DFT results

vdW-DF-cx gives a 2D sheet of Bi2SeTe2 an electron affinity χ of 4.46 eV.

vdW-DF-cx predicts that a 2D sheet of GaInTe2 (remark: doubtful) has an electron affinity χ of 3.76 eV.